amorphous In-Ga-O with In:Ga = 2:1, O atom (bonded to 2 In and 1 Ga; to 3 In and 1 Ga without the defect; 2.29 Å from the defect) at an O vacancy (charge +2; the missing O was bonded to 2 In and 1 Ga; nearest metals Ga at 2.0 Å, In at 2.2 Å, In at 2.6 Å, In at 3.0 Å and Ga at 3.4 Å) by LAK on r2SCAN geometries (remark: such values missed their lab check; a learned potential made the glass) -> ¹⁷O quadrupole coupling C_Q (eQV_zz/h) 4.95 MHz
amorphous Ga-Zn-O with Ga:Zn = 1:5, O atom (bonded to 1 Ga and 2 Zn; 3.76 Å from the defect) at an O vacancy (charge +2; the missing O was bonded to 4 Zn; nearest metals Zn at 1.9 Å, Zn at 2.0 Å, Zn at 2.3 Å, Zn at 2.4 Å and Ga at 2.9 Å) by HSE06 on r2SCAN geometries (remark: such values missed their lab check; a learned potential made the glass) -> ¹⁷O quadrupole coupling C_Q (eQV_zz/h) 3.84 MHz
In-Ga-Zn oxide (amorphous, 1:3:2 metal atomic ratio), O atom (bonded to 3 Ga and 1 Zn at 1.94 to 2.09 Å), defect-free, melt-quenched sample 6 by HSE06 on r2SCAN geometries (remark: such values missed their lab check; a learned potential made the glass; the sign means little, as η is near 1) -> ¹⁷O quadrupole coupling C_Q (eQV_zz/h) -2.60 MHz
amorphous Ga-Zn-O with Ga:Zn = 2:1, O atom (bonded to 2 Ga and 2 Zn at 1.89 to 2.49 Å), defect-free, melt-quenched sample 7 by r2SCAN meta-GGA (remark: such values missed their lab check; a learned potential made the glass) -> ¹⁷O quadrupole coupling C_Q (eQV_zz/h) 3.66 MHz, quadrupolar asymmetry 0.80